DFT results

According to r2SCAN, Ta4Nb4MnFe (Cmmm) has an average distance between Fe and its 8 nearest neighbours of 2.699 Å.
At the r2SCAN level, V5FeRu2 (Cmmm) shows an average distance between Fe and its 8 nearest neighbours of 2.554 Å.